First-principles data

MoHCp2 adsorbed on Mo/Si-terminated tetragonal MoSi2(110) was studied in rev-vdW-DF2, where its intra-adsorbate Mo–H bond length equals 1.82 angstrom.
MoCp(CO)2(NO) adsorbed on Mo(111) was studied in rev-vdW-DF2, where its intra-adsorbate Mo–H bond length equals 2.17 angstrom, its largest C-O bond length inside the adsorbate equals 1.31 angstrom, its intra-adsorbate Mo–N bond length equals 2.13 angstrom and its intra-adsorbate N–O bond length equals 1.41 angstrom.